{"compound": "InHfRuO₆", "space_group": "P4₂nm, tetragonal", "method": "DFT (r2SCAN)", "n(Ru 4d) per atom summed over filled states": 5.5, "mean energy of the filled ruthenium 4d states measured from the valence band edge [eV]": -4.16, "n(O 2p) per atom summed over filled states": 4.9, "mean energy of the filled oxygen 2p states measured from the valence band edge [eV]": -2.90}
{"compound": "HgC₄N₂H₄Br₂", "space_group": "C2/m, monoclinic", "method": "r2SCAN+rVV10", "n(H 1s) per atom summed over filled states": 0.6, "mean energy of the filled hydrogen 1s states measured from the valence band edge [eV]": -6.23, "n(Br 4p) per atom summed over filled states": 5.6, "mean energy of the filled bromine 4p states measured from the valence band edge [eV]": -1.46}
{"compound": "LaCu4Zn8", "space_group": "I4/mmm", "method": "DFT (r2SCAN)", "n(La 5d) per atom summed over filled states": 3.3, "band center ε_5d − EF of occupied La states [eV]": -2.12, "n(La 4f) per atom summed over filled states": 0.2, "band center ε_4f − EF of occupied La states [eV]": -2.08, "n(Cu 3d) per atom summed over filled states": 9.8, "band center ε_3d − EF of occupied Cu states [eV]": -3.23}
{"compound": "Pd₄Cu₃As", "space_group": "I4/mmm, tetragonal", "method": "DFT (r2SCAN)", "n(As 4p) per atom summed over filled states": 3.5, "band center ε_4p − EF of occupied As states [eV]": -5.09}
{"compound": "Y₂Cu₄GaAl₃", "space_group": "P4̄m2, tetragonal", "method": "DFT (r2SCAN)", "n(Ga 4p) per atom summed over filled states": 2.6, "band center ε_4p − EF of occupied Ga states [eV]": -3.06, "n(Al 3p) per atom summed over filled states": 2.5, "band center ε_3p − EF of occupied Al states [eV]": -2.67}
{"compound": "CaLaIn₂", "space_group": "P4/mmm, tetragonal", "method": "DFT (r2SCAN)", "n(La 5d) per atom summed over filled states": 2.3, "band center ε_5d − EF of occupied La states [eV]": -1.87, "n(La 4f) per atom summed over filled states": 0.1, "band center ε_4f − EF of occupied La states [eV]": -0.92, "n(In 5s) per atom summed over filled states": 1.4, "band center ε_5s − EF of occupied In states [eV]": -5.34}
{"compound": "Hf₃InB", "space_group": "Pm3̄m, cubic", "method": "DFT (r2SCAN)", "n(B 2p) per atom summed over filled states": 2.6, "band center ε_2p − EF of occupied B states [eV]": -2.81}
{"compound": "Fe₂Pt₄Cu₃", "space_group": "C2/m, monoclinic", "method": "DFT (r2SCAN)", "n(Fe 3d) per atom summed over filled states": 6.4, "band center ε_3d − EF of occupied Fe states [eV]": -3.80, "n(Pt 5d) per atom summed over filled states": 9.1, "band center ε_5d − EF of occupied Pt states [eV]": -3.63, "n(Cu 3d) per atom summed over filled states": 9.7, "band center ε_3d − EF of occupied Cu states [eV]": -2.76}
{"compound": "Ti₃Cu₄Ga₂", "space_group": "C2/m, monoclinic", "method": "DFT (r2SCAN)", "n(Ga 4p) per atom summed over filled states": 2.9, "band center ε_4p − EF of occupied Ga states [eV]": -3.13}
{"compound": "Pd₈SnTe₂", "space_group": "C2/m, monoclinic", "method": "DFT (r2SCAN)", "n(Pd 4d) per atom summed over filled states": 9.3, "band center ε_4d − EF of occupied Pd states [eV]": -2.85, "n(Sn 5s) per atom summed over filled states": 1.4, "band center ε_5s − EF of occupied Sn states [eV]": -8.15, "n(Sn 5p) per atom summed over filled states": 2.5, "band center ε_5p − EF of occupied Sn states [eV]": -4.20}
{"compound": "C6H8BrN", "space_group": "Pnma", "method": "r2SCAN+rVV10", "n(C 2p) per atom summed over filled states": 2.8, "mean energy of the filled carbon 2p states measured from the valence band edge [eV]": -5.03, "n(H 1s) per atom summed over filled states": 0.7, "mean energy of the filled hydrogen 1s states measured from the valence band edge [eV]": -5.70, "n(N 2p) per atom summed over filled states": 3.3, "mean energy of the filled nitrogen 2p states measured from the valence band edge [eV]": -6.69}
{"compound": "BaCuSn₂", "space_group": "Cmcm, orthorhombic", "method": "DFT (r2SCAN)", "n(Sn 5p) per atom summed over filled states": 3.2, "band center ε_5p − EF of occupied Sn states [eV]": -2.28}